Calculated properties

| Formula | Case | Functional | Remark | Result |
|---|---|---|---|---|
| AlN(10-10) terminated by one NH2 per top Al and one H per top N, after NH2→Br substitution of 2.2 per nm² | surface area of 0.93 nm² per cell | r2SCAN+rVV10 | from a provisional projection | ⟨ICOHP⟩ of intact Al–N back bonds, before modification, surface Al sites taking up 1 added Br -5.41 eV; ⟨ICOHP⟩ of intact Al–N backbonds, after modification, surface Al with 1 added Br -5.55 eV |
| ZrN(100), bare before modification, with each of 4.8 N per nm² replaced by 3 Cl | surface area of 0.84 nm² per cell | r2SCAN+rVV10 | a rebuilt layer, which a real surface needn't reach; from a provisional projection | ICOHP before modification, averaged over the intact back bonds between N and lifted surface Zr bound to 4 added Cl -3.58 eV; avg. intact Zr-N back-bond ICOHP (after modification, lifted surface Zr bonded to 4 added Cl) -4.22 eV |